When monoclinic CdPb2HgSTe3 (space group #6) is calculated with r2SCAN-L (remark: doubtful: the cell and its end members may not have kept one structure), the enthalpy of mixing ΔH_mix from the Pm end members Cd3HgSTe3 and Pb3HgSTe3 is 27.18 meV/atom.